crystal & space group & case & method & result \\
\hline
TaNb5N6 & Imm2 & -3% uniaxial strain along [001] & SevenNet-0 (machine-learned potential) & strain energy Es 11.58 meV per atom; σ (uniaxial, tension positive) -11.09 GPa \\
Cs2LiIrC6N6 & Fm-3m & +1.2% biaxial strain in the (001) plane & MACE-MPA-0 (machine-learned potential) & strain energy Es 1.205 meV per atom; mean in-plane normal stress in the tension-positive convention 0.774 GPa \\
Ga2Al2N2AsP & P2 & +1% biaxial strain in the (001) plane & r²SCAN & strain energy Es 1.819 meV per atom; mean in-plane normal stress in the tension-positive convention 1.839 GPa \\
SnMgO2 & - & free-standing 2D crystal, +3% uniaxial strain along a shortest lattice vector, other dimensions held & PBE+D3 & strain energy Es 5.889 meV per atom; uniaxial stress (tension positive) 1.546 N/m \\
Al4HfZrC5 & R3m & +1.5% uniaxial strain along [11-20] & MACE-MPA-0 (machine-learned potential) & strain energy Es 2.372 meV per atom; σ (uniaxial, tension positive) 4.116 GPa \\
BiSb & P2/m & +3% shear strain between [001] and [010] & MACE-MPA-0 (machine-learned potential) & strain energy Es 0.681 meV per atom; stress in shear 0.210 GPa \\
Zn2ScAl3O8 & R-3m & +0.8% biaxial strain in the (0001) plane & rigid-ion Morse (force field) & strain energy Es 1.536 meV per atom; mean in-plane normal stress in the tension-positive convention 3.046 GPa \\
ErNbO4 & I-4m2 & -2% biaxial strain in the (001) plane & SevenNet-l3i5 (machine-learned potential) & strain energy Es 9.055 meV per atom; mean in-plane normal stress in the tension-positive convention -4.817 GPa \\